{"formula": "Cs2ZnS2", "sg": "Ibam", "case": "neutral O interstitial, 30-atom cell", "xc": "r²SCAN", "maximum host-atom displacement [Å]": 0.388}
{"formula": "ZrCu6Ga6", "sg": "C2/m", "case": "Cu_Ga^0 center (site 3 of 3), cell size N_atoms = 26", "xc": "r²SCAN", "maximum host-atom displacement [Å]": 0.140}
{"formula": "MnWO4", "sg": "Cmcm", "case": "W_i^0 center, cell size N_atoms = 36", "xc": "r²SCAN", "remark": "not the ground state", "maximum host-atom displacement [Å]": 1.117}
{"formula": "half-Heusler YbPdBi", "case": "Yb_Bi^0 center, cell size N_atoms = 24", "xc": "r²SCAN", "maximum host-atom displacement [Å]": 0.103}
{"formula": "La3Te2S", "sg": "P-3m1", "case": "La_i^0 center, cell size N_atoms = 24", "xc": "r²SCAN", "maximum host-atom displacement [Å]": 0.393}
{"formula": "AsNbO4", "sg": "P-1", "case": "Nb_i^0 center, cell size N_atoms = 36", "xc": "r²SCAN+D3(BJ)", "maximum host-atom displacement [Å]": 1.286}
{"formula": "CdZnSeTe", "sg": "R3m", "case": "Cd_i^0 center, cell size N_atoms = 28", "xc": "HSE06", "maximum host-atom displacement [Å]": 2.877}
{"formula": "Ti5MoCu2", "sg": "I4/mmm", "case": "neutral Ti-on-Mo antisite, 32-atom cell", "xc": "r²SCAN", "maximum host-atom displacement [Å]": 0.197}
{"formula": "BaPtTe", "sg": "P6_3/mmc", "case": "O_i^0 center, cell size N_atoms = 24", "xc": "r²SCAN", "maximum host-atom displacement [Å]": 0.274}
{"formula": "ZrNi5Si", "sg": "P4/mmm", "case": "neutral Si interstitial, 28-atom cell", "xc": "r²SCAN", "maximum host-atom displacement [Å]": 0.076}
{"formula": "TlMnAsI6", "sg": "P312", "case": "Mn_i^0 center, cell size N_atoms = 27", "xc": "r²SCAN", "maximum host-atom displacement [Å]": 1.704}
{"formula": "PtSnS", "sg": "Pca21", "case": "neutral Xe interstitial, 24-atom cell", "xc": "r²SCAN", "maximum host-atom displacement [Å]": 2.683}
{"formula": "K2CuP", "sg": "Cmcm", "case": "Cu_i^0 center, cell size N_atoms = 32", "xc": "r²SCAN", "maximum host-atom displacement [Å]": 0.999}
{"formula": "Ca4Cu", "sg": "P-1", "case": "Va_Ca^0 center (7-fold site), cell size N_atoms = 30", "xc": "r²SCAN", "maximum host-atom displacement [Å]": 0.511}
{"formula": "Y6In2CO", "sg": "Fm-3m", "case": "C_i^0 center, cell size N_atoms = 30", "xc": "r²SCAN", "maximum host-atom displacement [Å]": 0.086}
{"formula": "Al7P4As3", "sg": "P1", "case": "neutral P interstitial, 28-atom cell", "xc": "HSE06", "maximum host-atom displacement [Å]": 1.058}
{"formula": "ScInGe2O7", "sg": "C2", "case": "In_i^0 center, cell size N_atoms = 33", "xc": "r²SCAN", "maximum host-atom displacement [Å]": 1.041}
{"formula": "CsLiZrF6", "sg": "P312", "case": "O_i^0 center, cell size N_atoms = 27", "xc": "r²SCAN", "maximum host-atom displacement [Å]": 1.372}
{"formula": "Hf2SnS5Te", "sg": "P3m1", "case": "Te_i^0 center, cell size N_atoms = 36", "xc": "r²SCAN+D3(BJ)", "maximum host-atom displacement [Å]": 1.305}
{"formula": "Ca2BN", "sg": "C2/m", "case": "Ca_i^0 center, cell size N_atoms = 24", "xc": "r²SCAN", "remark": "doubtful: a label or description may not fit the structure that was computed", "maximum host-atom displacement [Å]": 2.104}
{"formula": "famatinite-type InGa3N4", "case": "F_i^0 center, cell size N_atoms = 32", "xc": "r²SCAN", "maximum host-atom displacement [Å]": 0.124}
{"formula": "YRuSi", "sg": "P4/nmm", "case": "Ru_i^0 center, cell size N_atoms = 24", "xc": "r²SCAN", "maximum host-atom displacement [Å]": 0.212}
{"formula": "Sc3Ga", "sg": "Pm-3m", "case": "C_i^0 center, cell size N_atoms = 32", "xc": "r²SCAN", "maximum host-atom displacement [Å]": 0.023}
{"formula": "Ba4SeTe3", "sg": "Cmmm", "case": "neutral H interstitial, 32-atom cell", "xc": "r²SCAN", "maximum host-atom displacement [Å]": 0.095}
{"formula": "Ba4Bi2O", "sg": "P2_1/m", "case": "Li_i^0 center, cell size N_atoms = 28", "xc": "r²SCAN", "maximum host-atom displacement [Å]": 0.401}
{"formula": "Ca2Pt7CuP3", "sg": "I-4m2", "case": "Va_Pt^0 center (site 3 of 4), cell size N_atoms = 26", "xc": "r²SCAN", "maximum host-atom displacement [Å]": 0.100}
{"formula": "YTi3Pd12", "sg": "P4/mmm", "case": "B_i^0 center, cell size N_atoms = 32", "xc": "r²SCAN", "maximum host-atom displacement [Å]": 0.179}
{"formula": "Ca2RuRh3Si4", "sg": "P-4m2", "case": "Rh_i^0 center, cell size N_atoms = 30", "xc": "r²SCAN", "maximum host-atom displacement [Å]": 0.429}
{"formula": "Nb14ZnSn", "sg": "P4/mmm", "case": "Va_Nb^0 center (site 5 of 5), cell size N_atoms = 32", "xc": "r²SCAN", "maximum host-atom displacement [Å]": 0.126}
{"formula": "Mg6Pt5Au", "sg": "P2/m", "case": "N_i^0 center, cell size N_atoms = 24", "xc": "r²SCAN", "maximum host-atom displacement [Å]": 0.387}
{"formula": "Ta15Ru", "sg": "Pm-3m", "case": "neutral O interstitial, 32-atom cell", "xc": "r²SCAN", "maximum host-atom displacement [Å]": 0.350}
{"formula": "NbRhPtZn", "sg": "I-4m2", "case": "H_i^0 center, cell size N_atoms = 32", "xc": "r²SCAN", "maximum host-atom displacement [Å]": 0.061}